When monoclinic ZnSn2PbS4 (#8) is calculated with HSEsol, the transverse speed of sound in a polycrystal is 1.823 km/s and the elastic Debye temperature is 208.5 K.
We ran GGA-PBEsol on tetragonal Al2GaInSb4 (#111) and found that its transverse speed of sound in a polycrystal is 2.328 km/s and its elastic Debye temperature is 247.5 K.